DFT results

DFT-r2SCAN gives the (11-20) surface plane of Ir2Pb3 (No. 167) a surface energy of 0.90 J/m².
DFT-r2SCAN gives HfMoNb2 (No. 71) a bulk modulus of 167 GPa.
DFT-r2SCAN gives C5Ni2Tm4 (No. 25) a bulk modulus of 152 GPa.
the RPA on the bulk modulus (on r2SCAN's orbitals) predicts that Ni3P4Sc2 (No. 115) has a bulk modulus by the RPA of 149 GPa.